DFT results

LiBiTe2 in P-3m1 / rev-vdW-DF2 / atomic volume: 29.3 Å^3/atom